DFT results

Formula & Space group & experiment & Theory & Result \\
\hline
HfMoC2 & P4/mmm & - & PBEsol & mass density 11.19 g/cm3; average distance from each atom to its closest neighbor 2.221 Å; lattice parameter a 3.157 Å; c-axis lattice parameter 4.441 Å; average Mo-site bond length (6 nearest neighbors) 2.229 Å \\
HfZrGe2O8 & #47 & - & PBE & mass density 6.512 g/cm3; average distance from each atom to its closest neighbor 1.989 Å; lattice parameter a 3.092 Å; cell parameter along the b axis 6.668 Å; c-axis lattice parameter 6.716 Å; average Ge-site bond length (6 nearest neighbors) 1.993 Å \\
NiNb2O6 & P42/mnm & - & PBEsol & mass density 5.665 g/cm3; average distance from each atom to its closest neighbor 1.981 Å; lattice parameter a 4.719 Å; c-axis lattice parameter 8.964 Å; average Ni-site bond length (6 nearest neighbors) 2.044 Å \\
zirconium bismuth antimonide Zr5Bi3Sb & #193 & - & PBE & mass density 9.403 g/cm3; average distance from each atom to its closest neighbor 2.975 Å; lattice parameter a 9.005 Å; c-axis lattice parameter 6.060 Å; average Sb-site bond length (8 nearest neighbors) 2.950 Å \\
GeSi7C8 & #160 & - & PBE & mass density 3.541 g/cm3; average distance from each atom to its closest neighbor 1.898 Å; lattice parameter a 3.117 Å; c-axis lattice parameter 61.09 Å; average Ge-site bond length (4 nearest neighbors) 1.953 Å \\
potassium carbide KC & #71 & KC (I41/acd): density = 1.62 g/cm³ (X-ray) & PBEsol & mass density 1.685 g/cm3; average distance from each atom to its closest neighbor 2.111 Å; cell parameter along the b axis 5.965 Å; c-axis lattice parameter 7.225 Å; closest interatomic contact involving potassium 2.957 Å \\
Ga3B3N4As2 & P3m1 & - & rev-vdW-DF2 & mass density 4.947 g/cm3; average distance from each atom to its closest neighbor 1.923 Å; lattice parameter a 2.774 Å; c-axis lattice parameter 22.53 Å; mean first-shell distance at the As site 2.836 Å \\
Sr2HfSnO6 & P4/mmm & - & PBE & mass density 6.725 g/cm3; average distance from each atom to its closest neighbor 2.226 Å; lattice parameter a 4.135 Å; c-axis lattice parameter 8.211 Å; average Sn-site bond length (4 nearest neighbors) 2.056 Å \\